Formula & System & Functional & Remark & log₁₀ of the upper-bound high-pressure-limit rate coefficient in s⁻¹ at 200 °C & log₁₀ of the upper-bound high-pressure-limit rate coefficient in s⁻¹ at 300 °C & log₁₀ of the upper-bound high-pressure-limit rate coefficient in s⁻¹ at 400 °C \\
\hline
the gas-phase reaction Mo(CO)5(PMe3) → Mo(CO)4(PMe3) + CO & - & a collision-limit estimate on PBE0-D3(BJ) & not checked against measurements & -1.9 & 1.5 & 3.9 \\
gas-phase reaction Rh(allyl)(C2H4)2 → Rh(C2H4)2 + allyl & - & a collision-limit estimate on ωB97M(2)//PBE0-D3(BJ) & not checked against measurements; far from the other functionals & -13.2 & -7.5 & -3.5 \\
gas-phase reaction Ti(NMe2)(OiPr)3 → Ti(NMe2)(OiPr)2 + OiPr & - & a collision-limit estimate on ωB97M(2)//PBE0-D3(BJ) & not checked against measurements & -25.8 & -17.7 & -12.0 \\
the gas-phase reaction IrCp(C2H4)(CO) → IrCp(C2H4) + CO & - & a collision-limit estimate on PBE0-D3(BJ) & not checked against measurements & -11.5 & -6.3 & -2.7 \\
gas-phase reaction SnCl3(hfac) → SnCl3 + hfac & hfac: hexafluoroacetylacetonato & a collision-limit estimate on ωB97M(2)//PBE0-D3(BJ) & not checked against measurements & -13.0 & -7.1 & -2.9 \\
gas-phase reaction Mg(NHtBu)2 → Mg(NHtBu) + NHtBu & - & a collision-limit estimate on r2SCAN-D4//PBE0-D3(BJ) & not checked against measurements & -13.4 & -7.5 & -3.4 \\
gas-phase reaction Se(SiH3)2 → Se(SiH3) + SiH3 & - & a collision-limit estimate on r2SCAN-D4//PBE0-D3(BJ) & not checked against measurements & -15.7 & -9.9 & -5.7 \\
gas-phase reaction Pt(PF3)3 → Pt(PF3)2 + PF3 & - & a collision-limit estimate on r2SCAN-D4//PBE0-D3(BJ) & not checked against measurements & 2.4 & 5.2 & 7.2 \\